Q: What does DFT (r2SCAN) give for ErGaNi (Pnma, no. 62)?
A: The mean Bader atomic volume of erbium is 15.7 Å3, the mean Bader atomic volume of nickel is 17.7 Å3 and the mean Bader atomic volume of gallium is 18.2 Å3.

Q: What does DFT (r2SCAN) give for Mn2Ni9Ir (P4/mmm)?
A: The mean Bader atomic volume of manganese is 10.2 Å3, the mean Bader atomic volume of nickel is 11.2 Å3 and the mean Bader atomic volume of iridium is 16.0 Å3.

Q: What does DFT (r2SCAN) give for Ba2RhPdGa6 (R-3m)?
A: The mean Bader atomic volume of barium is 27.9 Å3, the mean Bader atomic volume of rhodium is 22.0 Å3, the mean Bader atomic volume of palladium is 24.5 Å3 and the mean Bader atomic volume of gallium is 20.1 Å3.

Q: What does DFT (r2SCAN) give for Er$_2$K$_3$O$_6$Tm (C2/m, no. 12)?
A: The mean Bader atomic volume of potassium is 18.1 Å3, the mean Bader atomic volume of erbium is 12.9 Å3, the mean Bader atomic volume of thulium is 12.6 Å3 and the mean Bader atomic volume of oxygen is 15.5 Å3.

Task: estimate the DFT (r2SCAN) result for Ce$_3$Cu$_4$Sn$_4$ (Immm, no. 71).
Answer: mean Bader atomic volume of cerium 22.2 Å3, mean Bader atomic volume of copper 16.8 Å3 and mean Bader atomic volume of tin 27.4 Å3

Q: What does DFT (r2SCAN) give for Ga$_3$Sn$_5$ (P4/mmm, no. 123)?
A: The mean Bader atomic volume of gallium is 21.0 Å3 and the mean Bader atomic volume of tin is 25.9 Å3.

Q: What does DFT (r2SCAN) give for SrCaZnSi3 (Fmmm)?
A: The mean Bader atomic volume of strontium is 19.0 Å3, the mean Bader atomic volume of calcium is 14.8 Å3, the mean Bader atomic volume of zinc is 20.6 Å3 and the mean Bader atomic volume of silicon is 25.7 Å3.

Task: estimate the r2SCAN+rVV10 result for At$_6$PaRb (C2/m, no. 12).
Answer: mean Bader atomic volume of rubidium 33.6 Å3, mean Bader atomic volume of protactinium 22.0 Å3 and mean Bader atomic volume of astatine 57.8 Å3